- Janus PtSSe [P3m1], sheet, 4 layers: PBE+D3(BJ) average nearest-neighbor distance 2.448 Å, thickness d from the bottommost to the topmost atom 16.85 Å, mean interlayer d-spacing 4.774 Å
- (010)-oriented YSc<sub>3</sub>InN<sub>5</sub> surface [Imm2], slab thickness = 6.9 Å: DFT-PBEsol ionization potential (IP) 3.77 eV
- (11-20)-oriented LiInS<sub>2</sub> surface [R3m], slab thickness = 7.5 Å: DFT-PBEsol calculated bandgap energy 2.48 eV; vs lab value: bulk LiInS2 (orthorhombic, Pna21): band gap 3.57 eV
- ordered Ge<sub>1.5</sub>Si<sub>1.5</sub>N<sub>4</sub> [C2], neutral Ge-site vacancy (V<sub>Ge</sub>) (site 2 of 2), 28 atoms per supercell, pure elements as reference: DFT-PBEsol E<sub>form</sub> 8.67 eV
- MgHgSeTe [R3m], (11-20) surface, 6.7 Å film: DFT-PBEsol surface energy 0.31 J m⁻²
- AuCuSb2 [P-3m1], (10-10) surface, 11.1 Å film: PBEsol+D3 (remark: doubtful) D(E) averaged from about 0.2 eV below to about 0.2 eV above E<sub>F</sub> 0.311 states/eV per atom
- ordered Sn<sub>0.2</sub>Si<sub>0.8</sub>C [Imm2], neutral C-site vacancy (V<sub>C</sub>) (next to 2 Si and 2 Sn), supercell size: 30 atoms: DFT-PBE (remark: doubtful: the moment doesn't fit the electron count, so bands are partly filled on this k-mesh) net spin magnetisation per cell 1.858 μB, largest local spin magnetic moment μ<sub>spin</sub> 0.171 μB
- C15 CaAl<sub>2</sub> [Fd-3m], neutral C in an interstitial position (C<sub>i</sub>), supercell size: 24 atoms: PBEsol+D3(BJ) D(E) averaged from about 0.4 eV below to about 0.4 eV above E<sub>F</sub> 0.433 states/eV per atom
- (001)-oriented C49 TiSi<sub>2</sub> surface [Cmcm], slab thickness = 3.6 Å: DFT (LDA) E<sub>vac</sub> − E<sub>F</sub> 4.53 eV; vs lab value: TiSi2 (Fddd): work function 3.95 eV
- ordered In<sub>0.5</sub>Ga<sub>0.5</sub>Te [P2/m], neutral In-site vacancy (V<sub>In</sub>) (site 2 of 2), 24 atoms per supercell, pure elements as reference: DFT-PBE E<sub>form</sub> 0.48 eV
- LaYNb<sub>2</sub>O<sub>8</sub> [C2], Zr dopant on a Nb site (Zr<sub>Nb</sub>) (site 2 of 2), 25% Zr-doped: r2SCAN+rVV10 net spin magnetisation per cell 1 μB, largest local spin magnetic moment μ<sub>spin</sub> 0.237 μB
- In<sub>2</sub>AlN<sub>3</sub>, (100)-oriented film, slab thickness of about 10 Å, indexed in the ordered cell, In atoms nearest the surface replaced with Sb: HSE06@PBE calculated bandgap energy 2.66 eV